Calculated properties

In the lab, ZnSe0.5Te0.5 (alloy, F-43m) shows a band gap of 2.3 eV.
Q: What does GLLB-SC give for trigonal Zn2SeTe [P3m1]?
A: The calculated minimum direct band gap is 1.120 eV.

Task: estimate the optB86b-vdW result for a sheet of TaSn2S3Se3 [Cm] (1 layer).
Answer: electronic DOS in a window of about ±0.2 eV centered on the Fermi energy 0.198 states/eV per atom

Task: estimate the PBE result for a rhombohedral MnZn4Se5(11-20) slab [R3m] (8.2 Å thick).
Answer: surface energy γ 0.31 J m-2

Q: What does LDA give for the (110) surface of CuAsN2 [I-42d] (8.0 Å film)?
A: The vacuum work function is 5.42 eV.

As measured, Cd0.75Hg0.25Te (alloy, F-43m) has an optical gap of 1.03 eV (film, electrodeposited, annealed at 300 C, optical absorption).
Task: estimate the PBEsol result for a monoclinic Cd3HgTe4(010) slab [Cm] (9.2 Å thick).
Answer: calculated bandgap energy 1.36 eV

Q: What does vdW-DF-cx give for monoclinic Sn2PtS2Se4 [Cm] (remark: doubtful: it includes the strain energy of another functional's geometry)?
A: The ΔHf is -0.44 eV per atom.

Q: What does PBE give for a half-Heusler ZrCoSb(110) slab (10.8 Å thick)?
A: The surface energy γ is 1.70 J m-2.

Q: What does PBE give for the (100) surface of γ''-Ni3Nb [I4/mmm] (5.5 Å film)?
A: The vacuum work function is 4.45 eV.